{"formula": "oxygen vacancy (V_O) in amorphous indium zinc oxide with In:Zn = 1:5", "case": "independent structural model 4 with 150 atoms", "xc": "HSE06 (relaxed in HSE06) + transition-state theory with r2SCAN prefactors", "remark": "a learned potential made the glass; not checked against measurements; the highest saddle's energy is only estimated", "activation energy of the defect's diffusivity (charge +2, 100 to 400 °C) [eV]": 1.21, "log10 of the diffusivity's Arrhenius prefactor in cm²/s (charge +2, 100 to 400 °C)": -0.9}
{"formula": "zinc blende Al0.67Sc0.33N with Gd on 16.7% of the cation sites", "case": "stress-free, one quasi-random Al24Sc16Gd8N48 cell", "xc": "DFT (PBEsol)", "remark": "not checked against measurements", "energy relative to the wurtzite phase [meV per formula unit]": 139.3}
{"formula": "the reaction CH2NCH* → CH2NC* + H* on Ni/Si-terminated NiSi(111)", "xc": "rev-vdW-DF2", "C-H distance in the transition state (breaking bond) [Å]": 1.65, "magnitude of the transition state's imaginary frequency (rigid slab) [cm-1]": 878, "net Bader charge on the adsorbate in the transition state [e]": -1.98, "zero-point correction to the forward barrier [eV]": -0.15}
{"formula": "dissociation of surface-bound cyclo[CCCHCHCHCH] into cyclo[CCCCHCHCH]* and H* on Al₃Ti(110) terminated by Al", "xc": "optB88-vdW//rev-vdW-DF2", "remark": "the same calculation in rev-vdW-DF2 missed its lab check", "activation barrier from the adsorbed reactant [eV]": 1.72}
{"formula": "C-type Dy₂O₃", "case": "Mo atom occupying a Dy lattice site, lattice site of multiplicity 8 and Wyckoff letter a, bonded to 6 O, bond lengths averaging 2.28 Å", "xc": "HSE06 hybrid DFT", "zero phonon line (electron capture at charge +2) [eV]": 2.85, "relaxation energy (electron capture at charge +2) [eV]": 1.03, "mean phonon energy (electron capture at charge +2) [meV]": 78, "lower bound on the Huang Rhys factor (electron capture at charge +2)": 13.2, "classical barrier to nonradiative capture (electron capture at charge +2) [eV]": 0.81, "emission peak if radiative (electron capture at charge +2) [eV]": 1.82}
{"formula": "BCl₃(ads) on β-Si₃N₄(0001), surface termination 6.0 NH₂/nm² + 6.0 NH/nm²", "case": "adsorbed without dissociation, 0.67/nm²", "xc": "rev-vdW-DF2//r2SCAN+rVV10", "remark": "not checked against measurements", "adsorption energy (negative if bound) [eV]": -1.53}
{"formula": "metal-ferroelectric-metal stack of (111)-oriented Pca2_1 Hf₀.₅Zr₀.₅O₂ and Cu(111) electrodes at zero bias", "case": "6 cation layers thick, ordered alloy, fcc Cu strained to match the film, abrupt interfaces, single domain, polarization relative to cubic fluorite", "xc": "LDA on r2SCAN+rVV10 geometries", "remark": "not checked against measurements; the electrode is strained by up to 5.7%", "out-of-plane electric field in the film (negative if it opposes the polarization) [MV/cm]": -0.9}
{"formula": "star-C4 adsorbed on Ru/Si-terminated CsCl-type RuSi(110)", "case": "star-C4: three bare carbon atoms around a fourth", "xc": "RPBE//rev-vdW-DF2", "remark": "the same calculation in rev-vdW-DF2 missed its lab check", "formation energy (against CH4(g) and H2(g)) [eV]": 9.91}
{"formula": "P21/c HfO₂ with 37.5% of the cations replaced by Ti", "case": "fully relaxed, single Hf₂₀Ti₁₂O₆₄ SQS", "xc": "DFT (PBEsol)", "mean static permittivity (at fixed strain)": 24.0, "lowest principal static permittivity (at fixed strain)": 18.0, "middle principal static permittivity (at fixed strain)": 24.4, "highest principal static permittivity (at fixed strain)": 29.7}
{"formula": "gaseous IrCp(CO)(NCMe)", "case": "name: (acetonitrile)(carbonyl)(cyclopentadienyl)iridium", "xc": "ωB97M-V//ωB97X-D3(BJ)", "change in the cation's energy on relaxing from the neutral's geometry [eV]": -0.19}
{"formula": "wurtzite GaN", "sg": "P63mc", "case": "interstitial Ni, charge +2, spin 1, about C3v symmetry, nucleus: Ga with 4 N at 1.84 to 2.06 Å and 1 Ni at 2.29 Å, 2.29 Å from the atom with the most spin, mean of 3 alike", "xc": "PBEsol on HSE06 geometries", "remark": "the isotropic part lacks core polarization", "isotropic ⁶⁹Ga hyperfine coupling a [MHz]": -18.7, "axial ⁶⁹Ga hyperfine coupling b (A∥ = a + 2b) [MHz]": 0.44}
{"formula": "the aqueous half-reaction [SeO2(OH)2] + 2 H⁺ + 2 e⁻ ⇌ [SeO(OH)2] + H2O", "xc": "ωB97M-V/SMD//B3LYP-D4 with no outer waters", "remark": "this method missed its lab check; the method's mean absolute error on like measurements is 0.49 V", "standard reduction potential vs SHE [V]": 1.24}
{"formula": "non-crystalline InGaZnO₄", "case": "In atom (bonded to 5 O and 1 H; to 5 O without the defect; 1.96 Å from the defect) at interstitial H (charge -1; as H on metal; nearest metals In at 1.8 Å, In at 2.0 Å, Ga at 2.7 Å, Zn at 2.7 Å and Zn at 3.0 Å)", "xc": "HSE06 on r2SCAN geometries", "remark": "such values missed their lab check, which had only other elements; a learned potential made the glass; usually not the lowest form at this charge; includes a lasting rearrangement of the glass", "quadrupole coupling C_Q of ¹¹⁵In [MHz]": 156}
{"formula": "gaseous AlOCl", "case": "name: chlorooxoaluminium", "xc": "r2SCAN-D4//ωB97X-D3(BJ)", "remark": "not checked against measurements", "vertical ionization energy [eV]": 10.18, "adiabatic ionization energy [eV]": 9.90, "vertical electron affinity [eV]": 1.03, "adiabatic electron affinity [eV]": 1.80, "anion vertical detachment energy [eV]": 2.59}
{"formula": "one F atom replacing one O atom in a-Ga₂O₃", "case": "site: O, original coordination: 3 Ga (1.82, 1.87, 2.16 Å), Fermi level: CBM, reference states: ½F₂ and ½O₂", "xc": "HISS", "remark": "a learned potential made the glass; not checked against measurements; one site in one model", "formation energy (charge +1) [eV]": 0.27, "formation energy (charge -1) [eV]": -0.25}
{"formula": "a free-standing (010) film of 8 cation layers cut from antipolar orthorhombic (Pbca) Hf0.5Zr0.5O2", "case": "indexed on a 10.0 × 5.2 × 5.1 Å cell, Hf and Zr in alternate planes, bare", "xc": "PBEsol on r2SCAN+rVV10 geometries", "remark": "not checked against measurements", "surface energy (mean of both faces) [J/m2]": 1.70, "energy relative to the bulk monoclinic (P21/c) phase [meV per cation]": 376.7, "energy of the crystal that it was cut from relative to the bulk monoclinic (P21/c) phase [meV per cation]": 40.9, "magnitude of the difference between its faces' vacuum levels [eV]": 0.88}
{"formula": "the reaction HCN* → CH* + N* on Rh(111) precovered with 2.0 CN per nm²", "case": "1.01 nm² cell", "xc": "RPBE//rev-vdW-DF2", "remark": "any barrier to entering the layer is left out", "energy of the transition state relative to the gas-phase reactant [eV]": 0.16}
{"formula": "pristine C54 TiSi₂(001)", "case": "C atom (in C6H7; bonded to H and 2 C, and to Ti of the surface; one of 4 alike) of reacted Pt(MeCp)Me3 (split into C3H9Pt (on Si and Ti) and C6H7 (on Ti)), coverage 0.64 × 10¹⁴ cm⁻²", "xc": "PBEsol ΔSCF on r2SCAN+rVV10 geometries", "remark": "its lab check passed, but had no case like this; the thin slab distorts; the surface is metastable, as it has a lower form; other products may be lower", "core-level C 1s binding energy (from the Fermi level, calibrated to one measured line) [eV]": 284.49}
{"formula": "amorphous indium gallium zinc oxide with an atomic ratio of In:Ga:Zn = 3:2:1", "case": "O atom (bonded to 1 In, 1 Ga and 1 Zn; 3.13 Å from the defect) at an O vacancy holding one H (charge +1; as H on metal; the missing O was bonded to 2 In and 1 Zn; nearest metals In at 1.9 Å, Zn at 2.3 Å, In at 2.6 Å, Ga at 2.9 Å and Ga at 3.3 Å)", "xc": "r2SCAN meta-GGA", "remark": "not checked against measurements; a learned potential made the glass; includes a lasting rearrangement of the glass; without the cell's charged background, about 0.2 eV higher per unit of positive charge; with the core hole its sign may differ", "initial-state O 1s binding-energy shift (relative to its element's mean in the defect-free film) [eV]": -0.08, "initial-state O 1s binding-energy shift (relative to the same atom without the defect) [eV]": 0.32}
{"formula": "gas-phase dissociative ionization e⁻ + Ta(SiMe3)Cl4 → TaCl4⁺ + SiMe3 + 2 e⁻", "xc": "r2SCAN-D4//ωB97X-D3(BJ)", "remark": "not checked against measurements", "thermochemical threshold energy at 0 K [eV]": 9.01}
{"formula": "the gas-phase dissociation RuH(CO)⁺ → Ru(CO) + H⁺", "xc": "ωB97M-V//ωB97X-D3(BJ)", "remark": "not checked against measurements", "dissociation energy at 0 K [eV]": 8.37}
{"formula": "zincite (ZnO)", "case": "defect pair of a H interstitial and an Ag atom occupying a Zn lattice site, charge 0, atom: Ag with 1 H at 1.96 Å, 3 O at 2.18 to 2.20 Å and 2 Zn at 2.82 Å, part of the defect", "xc": "PBEsol ΔSCF on r2SCAN geometries", "remark": "such values missed their lab check, which had only other elements", "core-level Ag 3d binding-energy shift (relative to Ag on Zn's site at charge -1) [eV]": 1.45}
{"formula": "bare, unpassivated (110) RuAl", "case": "surface Al atom (bonded to 6 Ru and 3 Al, and to 2 C of the adsorbate; 0.3 Å below the adsorbate-free surface's top heavy atom) beside intact adsorbed NiCp2, coverage 1.00 × 10¹⁴ cm⁻²", "xc": "r2SCAN ΔSCF on r2SCAN+rVV10 geometries", "remark": "its lab check passed, but had no case like this; partly dissociated, with a bond stretched by over 18%; its calibration, in a metal, may not carry over", "core-level Al 2p3/2 binding energy (from the Fermi level, calibrated to one measured line) [eV]": 71.92}
{"formula": "amorphous indium gallium zinc oxide with an atomic ratio of In:Ga:Zn = 10:1:1", "case": "O atom (neighbours In at 2.09 Å (which has 5 O), In at 2.15 Å (5 O), In at 2.31 Å (5 O), In at 2.51 Å (5 O); 2.47 Å from the defect) at an O vacancy (charge +2; the missing O was bonded to 4 In; nearest metals In at 2.2 Å, In at 2.5 Å, In at 2.6 Å, In at 2.6 Å and In at 3.7 Å)", "xc": "r2SCAN meta-GGA", "remark": "not checked against measurements; a learned potential made the glass; without the cell's charged background, about 0.2 eV higher per unit of positive charge; with the core hole its sign may differ", "initial-state O 1s binding-energy shift (relative to its element's mean in the defect-free film) [eV]": 0.72, "initial-state O 1s binding-energy shift (relative to the same atom without the defect) [eV]": 0.98}
{"formula": "reaction SiH₂(AsH₃)(g) + e⁻ → SiH(AsH₃)(g) + H⁻(g)", "xc": "B2GP-PLYP-D3(BJ)//ωB97X-D3(BJ)", "remark": "not checked against measurements", "thermochemical threshold energy at 0 K [eV]": 2.63}
{"formula": "SiCl_ads + H_ads -> HCl_ads + Si_ads on Mo₅Si₃(110) (Si-terminated)", "xc": "harmonic transition-state theory on rev-vdW-DF2", "remark": "this method missed its lab check on barriers", "log10 of the forward rate constant in s⁻¹ (200 °C, per site at unit coverages)": -7.0, "log10 of the forward rate constant in s⁻¹ (300 °C, per site at unit coverages)": -3.4, "log10 of the forward rate constant in s⁻¹ (400 °C, per site at unit coverages)": -0.8, "log10 of the backward rate constant in s⁻¹ (300 °C, per site at unit coverages)": 10.6}
{"formula": "rupture of the Sn–O linkage of Sn(OH)₃-OSn(OH)₃ (a molecular model of SnO₂) in water on attack by HO₂⁻ (whose O–O linkage stays intact)", "case": "1 M etchant, 3 more waters treated explicitly, bond from the metal to the incoming group forms first", "xc": "LC-ωPBE-D3(BJ)/SMD//B3LYP-D4", "remark": "this method missed its lab check; the change with temperature is unreliable; the metal has fewer neighbors than in many solids, so may react far more easily than its film; the metal may hold too few waters; ωB97M-V's barriers on metals are below measured ones; forms with a further bridge, which can be much lower, were left out", "log10 of the Eyring rate per bond in s⁻¹ (80 °C, 1 mol/L of etchant)": 7.4}
{"formula": "amorphous In-Ga oxide (In:Ga = 1:1)", "case": "H atom (of a hydroxyl; nearest O at 0.975 and 1.88 Å; its O has In at 2.18 Å (which has 6 O), In at 2.24 Å (6 O), In at 2.61 Å (5 O)) at interstitial H (charge -1; as a hydroxyl; nearest metals In at 2.4 Å, In at 2.5 Å, Ga at 2.8 Å, In at 2.9 Å and In at 3.0 Å)", "xc": "LAK on r2SCAN geometries", "remark": "such values missed their lab check, which had only other elements; a learned potential made the glass; it may ionize in a larger cell; metals trap two of the electrons, and in HSE06 such forms are almost never as stable as charge +1; includes a lasting rearrangement of the glass", "quadrupole coupling C_Q of ²H [MHz]": 0.266, "field-gradient asymmetry η": 0.10}
{"formula": "gaseous InHF⁺", "case": "singlet, cation of: fluorohydridoindium", "xc": "ωB97X-D3(BJ)", "Hirshfeld charge on the In atom [e]": 1.19, "Hirshfeld charge on the H atom [e]": 0.04, "Hirshfeld charge on the F atom [e]": -0.24}
{"formula": "gas-phase conversion of Al(CH₃)₂Cl to Al(CH₃)ClI via protonolysis by HI with release of CH₄", "xc": "ωB97X-D3(BJ)", "reaction entropy at 298 K and 1 bar [J/(mol K)]": -2.1, "zero-point contribution to the reaction enthalpy [kJ/mol]": 13.1}
{"formula": "fluorinated In₂O₃(111) surface of the bixbyite phase at a F coverage of 3.4 nm⁻²", "case": "reaction In* + 3 F* + H2(g) → In vacancy + InHF2(g) + HF(g) at a top In atom (originally bonded to 3 O and 3 F), 1.78 nm² supercell", "xc": "HSE06-D3(BJ)//r2SCAN+rVV10", "remark": "r2SCAN+rVV10 missed its lab check on which materials etch", "overall reaction energy per atom removed [eV]": 6.09}
{"formula": "La2Cu2In", "sg": "P4/mbm", "case": "r2SCAN structure", "xc": "r2SCAN meta-GGA", "ballistic conductance per area (across the (001) plane) [×10¹⁵ S/m²]": 0.469, "ballistic conductance per area (across the (100) plane) [×10¹⁵ S/m²]": 0.366, "ballistic conductance per area (across the (110) plane) [×10¹⁵ S/m²]": 0.355, "ballistic conductance per area (across the (101) plane) [×10¹⁵ S/m²]": 0.469, "ballistic conductance per area (across the (111) plane) [×10¹⁵ S/m²]": 0.464}